Simulation summary

1. α-cristobalite SiO2(101) with 4.9 Si-H per nm², etch step (*O)3SiH + HCl(g) → (*O)2SiHCl + *OH (HCl breaking the Si-O back bond), 1.63 nm² cell: r2SCAN+rVV10 Si-Cl distance at the transition state (a bond that the reaction forms) 2.31 Å, O-H distance at the transition state (a bond that the reaction forms) 1.00 Å, scissile Cl–H bond length in the transition structure 1.95 angstrom, scissile Si–O bond length in the transition structure 1.87 angstrom
2. dimer-reconstructed Si(100)-(2×1) surface with each dimer atom capped by one Cl, etch step (*Ge)2SiCl2 + HCl(g) → (*Ge)SiCl3 + *GeH (HCl breaking the Si-Ge back bond; once the site has reacted with 1 Cl2; Ge in place of three of the site's Si neighbours), 1.18 nm² cell: r2SCAN+rVV10 (remark: includes the strain of a crowded layer) interatomic Si-Cl distance in the activated complex (bond made by the reaction) 3.20 angstrom, interatomic Ge-H distance in the activated complex (bond made by the reaction) 1.73 angstrom, r(Cl-H) at the TS, bond broken 1.78 angstrom, r(Si-Ge) at the TS, bond broken 2.86 angstrom, lower bound on the imaginary-mode wavenumber of the transition state 642 cm-1